When an O atom (bonded to 1 In, 1 Ga and 1 Zn; 1.81 Å from the defect) at interstitial H (charge +1; as a hydroxyl; nearest metals In at 2.6 Å, In at 2.6 Å, Ga at 2.8 Å, Zn at 3.1 Å and In at 3.1 Å) in reduced-density amorphous InGaZnO4 (ρ = 5.53 g cm⁻³) is calculated with LAK on r²SCAN geometries (remark: such values missed their lab check; a learned potential made the glass; includes a lasting rearrangement of the glass), the quadrupole coupling C_Q of ¹⁷O is -4.46 MHz.